Computed values

1. zero-bias MIM junction of FE Hf0.5Zr0.5O2(001) (Pca2_1) with W(110) on both sides, 8 cation planes thick, ordered alloy, bcc W strained to fit the film, abrupt single-domain model, polarization counted from cubic fluorite, with 1/6 O added for each outermost cation at its top interface, polarized away from the top interface, at the interface that the polarization points away from: r²SCAN+rVV10 (remark: not checked against measurements) areal density of contacts from the film's O to the electrode's W 20.2 per nm², shortest length of contacts from the film's O to the electrode's W 1.95 Å, mean length of contacts from the film's O to the electrode's W 2.16 Å, areal density of contacts from the film's Hf to the electrode's W 12.6 per nm², shortest length of contacts from the film's Hf to the electrode's W 2.90 Å, mean length of contacts from the film's Hf to the electrode's W 3.50 Å